Computed values

| crystal | space group | functional | result |
|---|---|---|---|
| Li2WSiN4 | I-4 | r2SCAN | shortest Si–N distance 1.74 Å; shortest W–N distance 1.86 Å; shortest Li–N distance 2.12 Å |
| Pd3Au2B | Immm | r2SCAN | shortest Pd–B distance 2.08 Å; shortest Pd–Au distance 2.81 Å |
| Na$_6$GaAs$_3$ | P-1, triclinic | r2SCAN | shortest Ga–As distance 2.42 Å; shortest Na–As distance 2.94 Å |
| Sc$_{10}$Sb$_3$Te$_3$ | P-62m, hexagonal | r2SCAN | shortest Sc–Te distance 2.86 Å; shortest Sc–Sb distance 2.87 Å; minimum Sc–Sc interatomic distance 2.90 Å |
| Ca$_6$Rh$_2$Pt | Immm, orthorhombic | r2SCAN | minimum Rh–Rh interatomic distance 2.60 Å; shortest Ca–Rh distance 2.83 Å; shortest Rh–Pt distance 2.95 Å; shortest Ca–Pt distance 3.11 Å |
| Sb4AsTe7 | P-3m1 | r²SCAN+rVV10 | shortest As–Te distance 2.96 Å; shortest Sb–Te distance 2.99 Å |
| LiPbSmCl6 | P-31c | r²SCAN+rVV10 | shortest Li–Cl distance 2.57 Å; shortest Sm–Cl distance 2.70 Å; shortest Pb–Cl distance 2.89 Å |
| NdPaN2Se | I4mm | r2SCAN | shortest Pa–N distance 2.18 Å; shortest Nd–N distance 2.39 Å; shortest Nd–Se distance 3.37 Å |